Within r2SCAN meta-GGA, the (103) surface plane of tetragonal strontium ruthenium gallium carbide SrRu₂Ga₂C (P4/mmm) is found to have a specific surface energy of 1.4 J/m2.

The (112) surface plane of tetragonal Li₂HgSiSe₄ (I4̄2m) was studied in r2SCAN+rVV10, where its specific surface energy equals 0.5 J/m2.

The (012) surface plane of perovskite calcium manganate (Pnma) was studied in r2SCAN+U, where its specific surface energy equals 1.6 J/m2.

The (0001) surface plane of hexagonal zirconium germanide Zr₅Ge₃ (P6₃/mcm) was studied in DFT (PBEsol), where its specific surface energy equals 1.9 J/m2.

Within r2SCAN meta-GGA, the (110) surface plane of tetragonal Hf-Ni-Ga compound Hf₄NiGa (P4/mcc) is found to have a specific surface energy of 2.1 J/m2.

The (100) surface plane of monoclinic Ca₈Ta₁₁AsO₃₈ (P2) was studied in r2SCAN meta-GGA, where its specific surface energy equals 1.0 J/m2.

The (121) surface plane of orthorhombic Sb₅Se (Imm2) was studied in r2SCAN+rVV10, where its specific surface energy equals 0.4 J/m2.

Within r2SCAN meta-GGA, the (001) surface plane of tetragonal Ta-Ni compound Ta₃Ni₄ (I4/mmm) (ISPIN = 1) is found to have a specific surface energy of 2.6 J/m2.